DFT results

## Pd₂Ni₄AgAuSn₄ (No. 71)
PBEsol results
polycrystalline longitudinal sound velocity: 4.386 km/s
aggregate shear-wave velocity VS: 2.132 km/s
Debye characteristic temperature from elastic data: 274.9 K

## In₃GaSbPAs₂ (No. 8)
PBEsol results
polycrystalline longitudinal sound velocity: 4.101 km/s
aggregate shear-wave velocity VS: 2.216 km/s
Debye characteristic temperature from elastic data: 244.0 K

## ReOs7 (P-6m2)
PBEsol results
polycrystalline longitudinal sound velocity: 6.013 km/s
aggregate shear-wave velocity VS: 3.531 km/s
Debye characteristic temperature from elastic data: 483.8 K

## La2Ru2SiGe (Imma)
PBEsol results
polycrystalline longitudinal sound velocity: 4.168 km/s
aggregate shear-wave velocity VS: 2.295 km/s
Debye characteristic temperature from elastic data: 275.6 K